First-principles data

rutile SnO₂, point defect Oᵢ, charge +1, spin 1/2, about C1 symmetry, nucleus: Sn with 7 O at 1.94 to 2.34 Å, 2.28 Å from the atom with the most spin | DFT-HSE06 (remark: the isotropic part lacks core polarization) | ¹¹⁹Sn isotropic hyperfine parameter: -7.86 MHz | anisotropic ¹¹⁹Sn hyperfine coupling constant b (A∥ = a + 2b): 0.40 MHz